First-principles data

crystal & space group & method & largest sphere-integrated spin magnetisation [μ_B] \\
\hline
NbSeS & R3m & r2SCAN+rVV10 & 0.44 \\